With r2SCAN+rVV10, we obtain for an inhibitor layer of benzoic acid (bound by PhCOOH → C7H5O2* + ½ H2) on bare Ru(0001) surface (1.57 nm² supercell, coverage of 0.6 molecules/nm²) a ⟨d(O–Ru)⟩ for bonds to the surface of 2.10 Å, a ⟨d(C–Ru)⟩ for bonds to the surface of 2.29 Å, a mean Q$_{Bader}$ of a molecule's largest adsorbed fragment of -1.15 e and a supercell dipole moment change from the uninhibited surface, positive when the positive end points to the vacuum of 0.37 e Å.